Simulation summary

crystal & space group & method & result \\
\hline
As2 K2 Si1 & Ibam, orthorhombic & r2SCAN+rVV10 & arsenic electric field gradient (Vzz) -16.4 ×10²¹ V/m²; As-site field-gradient asymmetry parameter 0.92; absolute value of eQV_zz/h at the arsenic nucleus 124 MHz; position of the highest-frequency peak in the arsenic NQR spectrum 70.0 MHz \\
Ac2 Mg1 S6 Sn1 & P21/c, monoclinic & DFT (r2SCAN) & tin electric field gradient (Vzz) 6.14 ×10²¹ V/m²; Sn-site field-gradient asymmetry parameter 0.18 \\
Lu2 O7 Ru2 & Fd-3m, cubic & DFT (r2SCAN) & lutetium electric field gradient (Vzz) -26.0 ×10²¹ V/m²; Lu-site field-gradient asymmetry parameter 0.07; absolute value of eQV_zz/h at the lutetium nucleus 2190 MHz; position of the highest-frequency peak in the lutetium NQR spectrum 469 MHz; ruthenium electric field gradient (Vzz) -14.8 ×10²¹ V/m²; Ru-site field-gradient asymmetry parameter 0.05 \\
C10H20Cl2CuN4O10 & P-1, triclinic & r2SCAN+rVV10 & copper electric field gradient (Vzz) -6.97 ×10²¹ V/m²; Cu-site field-gradient asymmetry parameter 0.42; absolute value of eQV_zz/h at the copper nucleus 37.1 MHz; position of the highest-frequency peak in the copper NQR spectrum 19.1 MHz; chlorine electric field gradient (Vzz) 35.2 ×10²¹ V/m²; Cl-site field-gradient asymmetry parameter 0.16 \\
Ca1 Fe3 La2 O9 & Pnma, orthorhombic & r2SCAN+U & calcium electric field gradient (Vzz) -2.16 ×10²¹ V/m²; Ca-site field-gradient asymmetry parameter 0.63; absolute value of eQV_zz/h at the calcium nucleus 2.14 MHz; position of the highest-frequency peak in the calcium NQR spectrum 0.439 MHz \\
As1 Au1 O2 & C2, monoclinic & r2SCAN+rVV10 & arsenic electric field gradient (Vzz) -24.9 ×10²¹ V/m²; As-site field-gradient asymmetry parameter 0.38; absolute value of eQV_zz/h at the arsenic nucleus 187 MHz; position of the highest-frequency peak in the arsenic NQR spectrum 95.7 MHz \\
La1 Sc1 Y1 & P3m1, trigonal & DFT (r2SCAN) & scandium electric field gradient (Vzz) 1.36 ×10²¹ V/m²; Sc-site field-gradient asymmetry parameter 0.00; absolute value of eQV_zz/h at the scandium nucleus 7.25 MHz; position of the highest-frequency peak in the scandium NQR spectrum 1.55 MHz \\
Ag1 Cu2 F8 Tl1 & I422, tetragonal & r2SCAN+U & thallium electric field gradient (Vzz) 3.08 ×10²¹ V/m²; Tl-site field-gradient asymmetry parameter 0.00; silver electric field gradient (Vzz) 3.67 ×10²¹ V/m²; Ag-site field-gradient asymmetry parameter 0.00; copper electric field gradient (Vzz) -16.7 ×10²¹ V/m²; Cu-site field-gradient asymmetry parameter 0.06 \\